{"compound": "tetragonal BiNa2CsSe4", "space_group": "I-42m", "method": "SCAN+rVV10", "CBM effective mass [m_e]": 0.67}